K2Zn2ZrS5 (Cmc2_1, No. 36) by DFT (r2SCAN) => density 3.19 g/cm³, energy above competing phases 37 meV/atom, cohesive energy 3.90 eV/atom
Pb4ZrTiO12 (P2_1/c, No. 14) by r2SCAN+rVV10 => density 8.20 g/cm³, cohesive energy 5.03 eV/atom
Sc2HfN (R-3m) by DFT (r2SCAN) => density 6.61 g/cm³, energy above competing phases 87 meV/atom, cohesive energy 5.83 eV/atom, states at Fermi level 0.67 per eV per atom
YTiNbO6 (P2_1/c, No. 14) by DFT (r2SCAN) => density 5.12 g/cm³, energy above competing phases 7 meV/atom, cohesive energy 7.00 eV/atom
Li6Rh4Pt8Ge3Si3 (C2/m, No. 12) by r2SCAN+rVV10 => density 12.44 g/cm³, energy above competing phases 23 meV/atom, cohesive energy 5.22 eV/atom, states at Fermi level 0.21 per eV per atom
orthorhombic NdCoO3 (Pnma) by DFT (r2SCAN) => density 7.75 g/cm³, energy above competing phases -44 meV/atom [observed: density 7.738 g/cm³ (perovskite, from unit-cell volume)]
Rb3VSe4 (Pnma, No. 62) by r2SCAN+rVV10 => density 3.90 g/cm³, energy above competing phases -67 meV/atom, cohesive energy 3.54 eV/atom
KSr2Ni5Ge5 (Amm2) by r2SCAN+rVV10 => density 5.84 g/cm³, energy above competing phases 117 meV/atom, cohesive energy 4.17 eV/atom, states at Fermi level 0.62 per eV per atom